Calculated properties

SevenNet-l3i5 (machine-learned potential) predicts that a rhombohedral MgLuAlO4(11-20) slab [#160] (5.0 Å film) has a surface energy of 1.27 J/m².